Simulation summary

r2SCAN meta-GGA gives Tl2MoO4 [C2] a refractive indices for light polarised (along b) of 2.040, a refractive indices for light polarised (at θ = 16° from z and φ = 180° from x) of 2.045 and a refractive indices for light polarised (at θ = 74° from z and φ = 0° from x) of 2.103.
r2SCAN meta-GGA gives ZnK2P4O12 [Cc] a refractive indices for light polarised (along b) of 1.557, a refractive indices for light polarised (at θ = 72° from z and φ = 180° from x) of 1.565 and a refractive indices for light polarised (at θ = 18° from z and φ = 0° from x) of 1.567.
r2SCAN meta-GGA predicts that orthorhombic Zn<sub>2</sub>GaTaN<sub>4</sub> (zinc gallium tantalum nitride) [Pmn2<sub>1</sub>, orthorhombic] has a refractive indices for light polarised (along a) of 2.435, a refractive indices for light polarised (along b) of 2.408 and a refractive indices for light polarised (along c) of 2.499.
r2SCAN meta-GGA gives trigonal RbLiCrO<sub>4</sub> (rubidium lithium chromium oxide) [P31c, trigonal] a refractive indices for light polarised (across c) of 1.637 and a refractive indices for light polarised (along c) of 1.647.